Computed values

Calculations on the aqueous first transition state for cleaving the Si-O bond of Si(OH)2F-OSi(OH)3 (a SiO2 cluster) by acid hydrolysis involving H3O⁺ (2 further explicit waters, etchant at 1 mol/L, associative path; at this point: Si-O forms) with ωB97M-V/SMD//B3LYP-D4 yield a Si-O WBO (bond to leaving group) of 0.70, a net atomic charge of the silicon centre from intrinsic atomic orbitals of 1.98 e, an intrinsic atomic orbital (IAO) charge of the departing oxygen of -1.02 e and a Wiberg index of the developing Si···O bond of 0.22.
Calculations on TS3 for Si–O cleavage by HF in the SiO2 cluster model Si(OH)2F-OSiH3 in aqueous solution (6 further explicit waters, etchant at 1 mol/L, associative path; at this point: Si-O breaks) with ωB97M-V/SMD//B3LYP-D4 yield a Si-O WBO (bond to leaving group) of 0.24, a net atomic charge of the silicon centre from intrinsic atomic orbitals of 2.00 e and an intrinsic atomic orbital (IAO) charge of the departing oxygen of -0.88 e.
With ωB97M-V/SMD//B3LYP-D4, we obtain for the third intermediate in the aqueous cleavage of the Si-O bond of SiF3-OSn(OH)3 (a cluster model of a silicate of Sn) by F⁻ (3 further explicit waters, etchant at 1 mol/L, associative path; at this point: adduct) a Si-O WBO (bond to leaving group) of 0.48, a net atomic charge of the silicon centre from intrinsic atomic orbitals of 1.99 e and an intrinsic atomic orbital (IAO) charge of the departing oxygen of -0.85 e.
With ωB97M-V/SMD//B3LYP-D4, we obtain for the first transition state in the aqueous cleavage of the Si-O bond of Si(OH)3-OAs(OH)2 (a cluster model of arsenic-doped oxide) by HO2⁻ (keeping its O-O bond) (3 further explicit waters, etchant at 1 mol/L, associative path; at this point: Si-O forms) a Si-O WBO (bond to leaving group) of 0.72, a net atomic charge of the silicon centre from intrinsic atomic orbitals of 1.85 e, an intrinsic atomic orbital (IAO) charge of the departing oxygen of -0.96 e and a Wiberg index of the developing Si···O bond of 0.24.